{"compound": "reaction Rh(cod)(Cp)* + O* → Rh(cyclo[CCH2CH2CHCHCH2CH2CH])(Cp)* + OH* on Rh(211) precovered with 7.9 O per nm²", "system": "1.78 nm² cell, cod: 1,5-cyclooctadiene", "method": "rev-vdW-DF2", "remark": "the barrier may be too high, as the path starts above the reactants' lowest state; the surface itself rearranges; the layer rearranges into a higher form than its reference, and a lower one may exist", "length of the breaking C-H bond in the transition state [angstrom]": 1.39, "H–O distance in the transition state, forming bond [angstrom]": 1.39, "TS imaginary mode frequency with a frozen slab (absolute value) [1/cm]": 1481, "Bader charge on the adsorbate in the transition state (net) [e]": 0.00, "ΔZPE‡ (forward) [eV]": -0.12}